At the r2SCAN level, a neutral vacant Ti site (Va_Ti) in ZrTiH2 [No. 47] (32 atoms/cell) shows a mean density of states in a window of roughly ±0.4 eV centred on EF of 0.549 states/eV per atom.
At the LDA level, As on the Te site (As_Te) (next to 3 Ga) in Ge2SbGaTe5 [No. 156] (x_As = 5%) shows a mean density of states in a window of roughly ±0.4 eV centred on EF of 0.320 states/eV per atom.
According to PBE, a neutral interstitial H atom (H_i) in Sc2PBr3 [No. 123] (24 atoms/cell) has a mean density of states in a window of roughly ±0.4 eV centred on EF of 0.238 states/eV per atom.
At the PBE+D3(BJ) level, a neutral vacant S site (Va_S) (site 3 of 3) in MoVS3Se [No. 156] (24 atoms/cell) shows a mean density of states in a window of roughly ±0.4 eV centred on EF of 0.368 states/eV per atom, an electron spin polarization in an energy window around EF of -23.51 %, a total spin magnetic moment of the cell of 2.987 μB and a maximum site-projected spin moment of 0.679 μB.
At the LDA level, F on the O site (F_O) (next to 1 Pd) in Ba2PdO3 [No. 71] (1 out of 15) shows a mean density of states in a window of roughly ±0.4 eV centred on EF of 0.170 states/eV per atom.
According to PBE, fcc silver (remark: doubtful) has a mean density of states in a window of roughly ±0.4 eV centred on EF of 0.288 states/eV per atom.
According to PBEsol, Mn on the Cu site (Mn_Cu) in CuCo2BiO4 [No. 2] (1 out of 4) has a mean density of states in a window of roughly ±0.4 eV centred on EF of 0.349 states/eV per atom, an electron spin polarization in an energy window around EF of 0.41 %, a total spin magnetic moment of the cell of 3.373 μB and a maximum site-projected spin moment of 2.963 μB.
According to r2SCAN, a neutral vacant Ni site (Va_Ni) in ScNi2Si2 [No. 139] (25 atoms/cell) (remark: doubtful: the average over energy may be far from the value at the Fermi level itself, and can even change the other way) has a mean density of states in a window of roughly ±0.4 eV centred on EF of 0.580 states/eV per atom.
At the revTPSS level, Hf on the Cr site (Hf_Cr) in fluorite-type chromium dihydride (1 out of 8) (remark: not the ground state) shows a mean density of states in a window of roughly ±0.4 eV centred on EF of 0.510 states/eV per atom, an electron spin polarization in an energy window around EF of 17.32 % and a maximum site-projected spin moment of 2.821 μB.
According to r2SCAN+rVV10, Pd2As [No. 157] has a mean density of states in a window of roughly ±0.4 eV centred on EF of 0.502 states/eV per atom.
According to r2SCAN+rVV10, Sb on the Si site (Sb_Si) in B31 nickel monosilicide (1 out of 16) has a mean density of states in a window of roughly ±0.4 eV centred on EF of 0.271 states/eV per atom.
At the LDA level, Mo on the Co site (Mo_Co) in ZrCo2 [No. 227] (x_Mo = 25%) shows a mean density of states in a window of roughly ±0.4 eV centred on EF of 1.096 states/eV per atom.